InP, defect pair of a substitutional Mg impurity at the In site and antisite P on the In sublattice (Mg(In)–P(In)), charge -1, C1 symmetry, local vibrational mode: the 14th highest of 14 found about its light atoms, in a phonon gap by r2SCAN (remark: its lab check passed, but had no case like this; further local modes may be missing) => isotope shift of the harmonic wavenumber (²⁶Mg in place of ²⁴Mg at the defect's Mg) -2.2 cm-1
α-quartz GeO2, defect pair of a substitutional N impurity at the O site and a substitutional N impurity at the O site (N(O)–N(O)), charge +1, C1 symmetry, local vibrational mode: the 4th highest of 5, in a phonon gap by r2SCAN (remark: its lab check passed, but had no case like this) => isotope shift of the harmonic wavenumber (¹⁵N in place of ¹⁴N at both of the defect's N) -9.0 cm-1, isotope shift of the harmonic wavenumber (¹⁸O in place of ¹⁶O at a nearby O) -3.9 cm-1
GaN, defect pair of a substitutional B impurity at the Ga site and a substitutional Sn impurity at the Ga site (B(Ga)–Sn(Ga)), charge +1, C1 symmetry, local vibrational mode: the 4th highest of 7, mainly a stretch of N-B, in a phonon gap by r2SCAN (remark: its lab check passed, but had no case like this) => isotope shift of the harmonic wavenumber (¹⁰B in place of ¹¹B at the defect's B) 5.2 cm-1, isotope shift of the harmonic wavenumber (¹⁵N in place of ¹⁴N at an N 1.70 Å from the defect's B) -6.7 cm-1
zinc-blende GaAs (F-43m), Ga on As's site next to Si on As's site, charge -1, Cs symmetry, local vibrational mode: the highest of 3 by r2SCAN (remark: the structure may be metastable in r2SCAN; a nearby empty level may soften the modes too much) => isotope shift of the harmonic wavenumber (³⁰Si in place of ²⁸Si at the defect's Si) -10.4 cm-1